First-principles data

formula; space group; system; functional; calculated bandgap energy [eV]
NbCu2Zn3; P4/mmm; (110) surface, 8.0 Å film; DFT-LDA; 0.00
tetragonal MoCa2O5; I4mm; -; ωB97X; 9.73